The reaction CoCp2 → C10H9Co* + H* (by C-H scission, with the H going to the surface's N; CoCp2 = bis(cyclopentadienyl)cobalt) on pristine TiN(100) (at a gas pressure of 10 Pa, in a 1.16 nm² simulation cell) was studied in transition-state theory on rev-vdW-DF2//r²SCAN+rVV10 (remark: this method missed its lab check on sticking probabilities; with estimated vibrations), where its log10 k_fwd (k_fwd in s⁻¹, adsorbed reactant) at 250 °C equals 2.1.

The reaction Hf(NMe2)4 → HfC8H24N4(H)* (in which the surface's O-H bond parts, with what it took from the surface in brackets; Hf(NMe2)4 = tetrakis(dimethylamido)hafnium) at a full inhibitor layer of HCOOH (bound by HCOOH + OH* → CHO2* + H2O; 6.7 per nm²), less one molecule per cell, on a-HfO2 with an OH site density of 6.7 sites/nm² (at a gas pressure of 10 Pa, in a 1.19 nm² simulation cell) was studied in transition-state theory on HSE06-D3(BJ)//r²SCAN+rVV10 (remark: not checked against measurements; an unconfirmed saddle; one patch of a glass that a learned potential made; with estimated vibrations), where its log10 k_fwd (k_fwd in s⁻¹, adsorbed reactant) at 250 °C equals 3.2.

Within transition-state theory on optB88-vdW//r²SCAN+rVV10, the reaction [C12H28NSi]* + MoCl5 → Cl* + [C12H28NSi]MoCl4* at a full inhibitor layer of (dimethylamino)dimethyl(octyl)silane (bound by SiMe2(nOct)(NMe2) → SiC12H28N* + ½ H2; 2.6 per nm²) on bare Mo(110) slab (at a gas pressure of 10 Pa, in a 1.54 nm² simulation cell) (remark: not checked against measurements; each molecule is taken to wait as the bound ion; from a constrained structure, not a true saddle; the adsorbed precursor is ionized, so this holds only at about one per cell; the top may be a constrained point on the way into the layer; with estimated vibrations) is found to have a log10 k_fwd (k_fwd in s⁻¹, adsorbed reactant) at 400 °C of -2.4.

The reaction HfCl4 → HfCl3* + Cl* at a full inhibitor layer of pentanenitrile (bound by BuCN → C5H8N* + ½ H2; 2.7 per nm²) on bare W(110) (1.48 nm² cell, gas at 10 Pa) was studied in transition-state theory on optB88-vdW//r²SCAN+rVV10 (remark: not checked against measurements; from a constrained structure, not a true saddle; the top may be a constrained point on the way into the layer; with estimated vibrations), where its log10 k_fwd (k_fwd in s⁻¹, adsorbed reactant) at 250 °C equals 7.3 and its log kb (base 10, backward reaction, s⁻¹) at 250 °C equals 6.9.

The reaction MoO2(acac)* + H2 → (MoO2(acac)·H2)* (with its H-H bond parted) on amorphous WO3 with 4.1 OH per nm² (a model of tungsten's native oxide), carrying the product of MoO2(acac)2 → MoO2(acac)* + acac* (at a gas pressure of 10 Pa, in a 1.46 nm² simulation cell) was studied in transition-state theory on HSE06-D3(BJ)//r²SCAN+rVV10 (remark: not checked against measurements; a spin crossing wasn't calculated; one patch of a glass that a learned potential made; the path was followed in a higher electronic state; the precursor's own reaction is doubtful; with estimated vibrations), where its log10 k_fwd (k_fwd in s⁻¹, adsorbed reactant) at 250 °C equals -5.2.

The reaction MoOF3* + H2 → MoHF3(OH)* on hydroxylated m-ZrO2(-111) surface (bridging OH density 4.5 nm⁻²) with the adsorbed O-MoOF3* formed by O-H* + MoOF4 → O-MoOF3* + HF (at a gas pressure of 10 Pa, in a 1.33 nm² simulation cell) was studied in transition-state theory on ωB97M-V//r²SCAN+rVV10 (remark: not checked against measurements; includes a rearrangement of the surface; with estimated vibrations), where its log10 k_fwd (k_fwd in s⁻¹, adsorbed reactant) at 250 °C equals -1.9.

The reaction [C6H8]H* + RuO4 → [C6H8]ORuO2(OH)* at a full inhibitor layer of 1-hexyne (bound by BuCCH → C6H9* + ½ H2; 6.1 per nm²) on bare Cu(111) (1.48 nm² cell, gas at 10 Pa) was studied in transition-state theory on optB88-vdW//r²SCAN+rVV10 (remark: not checked against measurements; an unconfirmed saddle; each molecule is taken to wait as the bound ion; the adsorbed precursor is ionized, so this holds only at about one per cell; with estimated vibrations), where its log10 k_fwd (k_fwd in s⁻¹, adsorbed reactant) at 250 °C equals -0.1.

The reaction HfCp(OMe)3 → C8H13HfO3* + H* (by C-H scission, with the H going to the surface's N; HfCp(OMe)3 = (cyclopentadienyl)trimethoxohafnium) on bare TaN(100) (cubic, distorted) (at a gas pressure of 10 Pa, in a 1.54 nm² simulation cell) was studied in transition-state theory on optB88-vdW//r²SCAN+rVV10 (remark: r2SCAN+rVV10 missed its lab check on sticking probabilities; its electronic state is in doubt; the ideal slab's distortion is peculiar to this cell), where its log10 k_fwd (k_fwd in s⁻¹, adsorbed reactant) at 250 °C equals 0.2.